crystal	case	theory	remark	isotropic ⁵¹V hyperfine coupling constant [MHz]	A_dip(⁵¹V) (A∥ = A_iso + 2A_dip) [MHz]
4H-carborundum	H at an interstitial site neighboring a vanadium-on-Si substitution, 4H polytype, charge -1, spin 1/2, on the hexagonal site of Si, about Cs symmetry, nucleus: V with 1 H at 1.66 Å and 4 C at 1.97 to 2.07 Å, part of the defect and with the most spin	r²SCAN on HSE06 geometries	transition-metal guests' couplings missed their lab check; the orbital term is left out, and may be large	-23.9	-81.9